Calculated properties

| compound | case | functional | remark | result |
|---|---|---|---|---|
| bare Ru(0001) | bis(ethylcyclopentadienyl)ruthenium adsorbed on a full inhibitor layer of butylsilane (bound by SiH3(nBu) → SiC4H10* + H2; 6.3 per nm²), less one molecule per cell,, 1.57 nm² cell | transition-state theory on rev-vdW-DF2//r²SCAN+rVV10 | not checked against measurements; the reference layer relaxed to a lower form; with estimated vibrations | log10 of the first-order rate constant for molecular desorption in s⁻¹ at 150 °C 12.5 |
| pristine Mo(110) | Si(NCO)4 adsorbed on a full inhibitor layer of butanethiol (bound by BuSH → C4H9S* + ½ H2; 5.9 per nm²), less one molecule per cell,, 1.54 nm² of surface per supercell | transition-state theory on optB88-vdW//r²SCAN+rVV10 | not checked against measurements; with estimated vibrations | log10 of the first-order rate constant for molecular desorption in s⁻¹ at 150 °C 10.5; log10 of the first-order rate constant for molecular desorption in s⁻¹ at 250 °C 11.9; log10 of the first-order rate constant for molecular desorption in s⁻¹ at 350 °C 12.9 |
| amorphous HfO2 with 6.7 OH/nm² | HfCl4 adsorbed on a full inhibitor layer of benzoic acid (bound by PhCOOH + OH* → C7H5O2* + H2O; 5.0 per nm²), 1.19 nm² of surface per supercell | transition-state theory on r²SCAN+rVV10 | not checked against measurements; one patch of a glass that a learned potential made; with estimated vibrations | log10 of the first-order rate constant for molecular desorption in s⁻¹ at 150 °C 12.6 |
| amorphous SiO2 with 4.1 OH/nm² | dicarbonyl(cyclopentadienyl)(ethyl)ruthenium adsorbed on a full inhibitor layer of acetic acid (bound by AcOH + OH* → C2H3O2* + H2O; 3.4 per nm²), less one molecule per cell,, 1.45 nm² of surface per supercell | transition-state theory on rev-vdW-DF2//r²SCAN+rVV10 | not checked against measurements; one patch of a glass that a learned potential made; the slab has a lower form; with estimated vibrations | log10 of the first-order rate constant for molecular desorption in s⁻¹ at 150 °C 11.9 |